Simulation summary

Q: What does PBE0 give for Si3Ge3N8 (space group #166) (remark: doubtful: it includes the strain energy of another functional's geometry)?
A: The excess enthalpy over a mechanical mixture of Fd-3m Ge3N4 and Fd-3m Si3N4 is 81.36 meV atom⁻¹.